trigonal SnTaS4(01-13) surface (P3m1, trigonal) / r²SCAN / surface energy 0.32 J/m^2
Ca3(BO3)2 (R-3c) / HSE / computed smallest direct gap 6.76 eV
trigonal Ga4Sb3Se4 (P312, trigonal) / optB86b-vdW / net spin moment 0.00 Bohr magnetons per atom
tetragonal Mg3In2Sn3As8 (P-42m, tetragonal), point defect Ge_In / the study of a defect (r²SCAN+rVV10, against HSE06's band edges) / formation energy of the defect with the Fermi level at mid-gap, under growth conditions that favour it -0.63 eV
Be2GaGeSiN5 (Cmc21) / HSE / computed bandgap energy 4.29 eV
triclinic Zn23N16(2 -1 0) surface (P1, triclinic) / r²SCAN / surface energy 1.02 J/m^2
tetragonal Ti4Re3Pd (P4/mmm, tetragonal) / r²SCAN / theoretical density 11.82 g/cm^3 / energy above the convex hull of competing phases 23 meV per atom / cohesive energy of the solid 6.20 eV/atom / Fermi-level density of states 0.53 per eV per atom
monoclinic Zr24Au10C12AsP (P2_1/m, monoclinic) / r²SCAN (remark: the magnetic order is undecided) / net spin moment 0.01 Bohr magnetons per atom
orthorhombic RuAlSb (Cmce, orthorhombic) / r²SCAN+rVV10 / theoretical density 7.53 g/cm^3 / energy above the convex hull of competing phases 295 meV per atom / cohesive energy of the solid 4.64 eV/atom / Fermi-level density of states 0.22 per eV per atom
tetragonal Cr4ZrN5(1 1 2) surface (I4/m, tetragonal) / r²SCAN / work function Φ 3.70 eV
triclinic Ca7MgZn8O16 (P1, triclinic) / r²SCANh / computed bandgap energy 3.36 eV
Cr23C6-type Fe23B6 (Fm-3m) / r²SCAN / largest atomic magnetic moment 3.08 Bohr magnetons / magnetisation μ_0M 2.21 T / abs((N_↑ − N_↓)/(N_↑ + N_↓)) at E_F 40 % / energy by which FM order is favored over the best competing order 51 meV per magnetic atom; vs experiment: saturation magnetisation 1.7 T (298 K)